With LDA (VWN), we obtain for AgNi (P4/mmm) (+2.4% uniaxial strain along [001]) a computed Eg of 0.00 eV.

With HSE06@PBE, we obtain for CdInGaO4 (Imma) a computed Eg of 2.42 eV.

Calculations on Bi5Sb3 (R3m) with HSE yield a computed Eg of 0.00 eV.

Calculations on TiSi2O6 (C222) with HSEsol yield a computed Eg of 6.02 eV.